Computed values

gas-phase ion-pair formation e⁻ + SiF3(OiPr) → SiF2(OiPr)⁺ + F⁻ + e⁻ by PBE0-D3(BJ)//ωB97X-D3(BJ) (remark: not checked against measurements) → reaction threshold energy from thermochemistry at 0 K 11.21 eV
dissociative electron capture by TiO(OH)2 in the gas phase giving TiO(OH) + OH⁻ by B2GP-PLYP-D3(BJ)//ωB97X-D3(BJ) (remark: not checked against measurements) → reaction threshold energy from thermochemistry at 0 K 3.68 eV
fivefold site of ScF3(100), reaction Sc* + 3 F* + 3 H(Me2amd)(g) → Sc vacancy + Sc(Me2amd)3(g) + 3 HF(g) (Me2amd = N,N'-dimethylacetamidinate) at a top Sc atom (originally bonded to 5 F), 1.62 nm² cell by RPBE//r2SCAN+rVV10 (remark: r2SCAN+rVV10 missed its lab check on which materials etch; the vacancy's form may be peculiar to r2SCAN+rVV10) → overall reaction energy per atom removed 6.46 eV
aqueous Si-O scission with the HF/H3O⁺ pair as the etchant (Si(OSiH3)3-OH cluster for SiO2), 3 further explicit waters, etchant at 1 mol/L, its parts already together, associative path by ωB97M-V/SMD//B3LYP-D4 (remark: this method missed its lab check; the change with temperature is unreliable) → Δ‡G at 80 °C (greatest increase from the reactants or any preceding local minimum) 84.2 kJ/mol, log10 of the Eyring rate constant per bond (s⁻¹) at 80 °C and 1 M preassociated etchant 0.4
Ru(0001) (clean surface), ordered monolayer of the thiol C7H8S (R-SH → RS* + ½ H2, R = benzyl), 3.17 molecules per nm², 1 per cell by BEEF-vdW on rev-vdW-DF2 geometries (remark: this kind of calculation missed its lab check; such changes were mostly too negative) → change in work function after coating (Δφ) -1.62 eV
β-Ga2O3 [C2/m], As on Ga's site, charge 0, on the Ga site with 6 O at 1.94 to 2.07 Å, atom: O with 3 Ga at 1.84 to 1.97 Å and 1 As at 2.38 Å, 2.4 Å from the defect by PBEsol ΔSCF on r2SCAN geometries (remark: such values missed their lab check) → O 1s XPS chemical shift vs. the equivalent site in the defect-free crystal -0.44 eV, O 1s core-level binding energy shift relative to the average over O sites in the perfect crystal -0.33 eV
RhSi [Pnma, No. 62], suspended (001)-oriented film, 0.64 nm in thickness,, 8 atomic layers, both faces Si-terminated and cut 0.93 Å above the next Rh layer by DFT-r2SCAN (remark: this method missed its lab check on elements' work functions) → work function Φ 4.93 eV
a free-standing (-111) film of 6 cation layers cut from monoclinic (P21/c) HfO2, bare, doped with 1 Ti for Hf per 44 Å² cell, dopants in the second cation layer by LDA on r2SCAN+rVV10 geometries (remark: the same calculation in r2SCAN+rVV10 missed its lab check) → E_segr relative to Ti in the middle of the slab (negative means segregation is preferred) -0.003 eV per Ti
gas-phase dissociative electron attachment e⁻ + BMe2(OSiMe3) → BMe2 + OSiMe3⁻ by B2GP-PLYP-D3(BJ)//ωB97X-D3(BJ) (remark: not checked against measurements) → reaction threshold energy from thermochemistry at 0 K 3.48 eV
cubic BAs, W_B by r2SCAN with HSE06 band edges (remark: a further charge may be stable; a charge may not be stable) → minimum stable charge q_min -2 e
C2H5 on Al-terminated θ-CuAl2(001) with 10.9 preadsorbed O atoms per nm², 1.46 nm² cell by rev-vdW-DF2 (remark: the surface itself rearranges; an adsorbed state may be short-lived; the layer has a lower arrangement that the search missed; may include a further rebuilding of the surface) → net charge of the adsorbed species by Bader analysis -0.70 e, adsorption-induced work function shift Δφ -0.10 eV, largest harmonic frequency of the adsorbed species 2986 1/cm
ordered Hf0.5Zr0.5O2 [Pc, No. 7], N_O-V_O, polar orthorhombic phase, Hf and Zr in alternate (001) planes, charge +1, on the O site with 2 Hf at 2.04 to 2.13 Å and 1 Zr at 2.17 Å and the O site with 2 Hf at 2.13 to 2.25 Å and 2 Zr at 2.13 to 2.26 Å, atom: Zr with 5 O at 2.06 to 2.17 Å and 1 N at 2.13 Å, 2.1 Å from the defect by HSE06 ΔSCF on r2SCAN geometries (remark: such values missed their lab check, which had only other elements) → Zr 3d core-level shift (CLS) referenced to the ideal bulk crystal -0.28 eV
O vacancy near the interface of orthorhombic Hf0.5Zr0.5O2(100) on amorphous SiO2, 1.8 Å into the amorphous SiO2 from interface 1, total charge +1, reaction: Si-H-Si → Si-Si + H on a nearby anion by HSE06 + transition-state theory with a kT/h prefactor (remark: one path at one site in one model; not checked against measurements) → log₁₀ of the forward reaction rate (s⁻¹) including zero-point energy at 125 °C -7.2, log₁₀ of the forward reaction rate (s⁻¹) including zero-point energy at 400 °C 1.2, zero-point-corrected log10 of the reverse reaction rate in s⁻¹ at 125 °C -30.0, zero-point-corrected log10 of the reverse reaction rate in s⁻¹ at 400 °C -12.3
hydroxylated bixbyite Y2O3(111), with 3.1 bridging OH per nm², after adsorbing 1.0 HF per nm², 1.94 nm² cell by r2SCAN+rVV10 (remark: from a provisional projection) → avg. ICOHP (O–Y back bonds, intact), before modification, surface O binding 1 added H -4.39 eV, ⟨ICOHP⟩ of intact O–Y backbonds, after modification, surface O with 1 added H -2.41 eV
Al at the Σ5 (310)[001] symmetric tilt grain boundary in bcc Mo, substituting for Mo, 3.19 solute atoms per nm² by PBEsol + Landauer transport (remark: the same calculation in r2SCAN missed its lab check on pure metals' clean boundaries; may not be converged) → change in specific resistance relative to the clean grain boundary 0.317 fΩ m², resistance-area product 0.955 fΩ m², ⟨R⟩, average electron reflection probability 54.8 %, G/A (Landauer) 0.5733 ×10¹⁵ S/m²
bare W(110), reaction Hf(NMe2)4 → C8H23HfN4* + H* (by C-H scission; Hf(NMe2)4 = tetrakis(dimethylamido)hafnium) at a full inhibitor layer of acetylacetone (enol) (bound by Hacac → C5H7O2* + ½ H2; 2.7 per nm²), 1.48 nm² cell, gas at 10 Pa by transition-state theory on r2SCAN+rVV10 (remark: not checked against measurements; a product has no bond to the surface, and might desorb; an unconfirmed saddle; with estimated vibrations) → log10 of the backward rate constant (s⁻¹) at 250 °C 3.8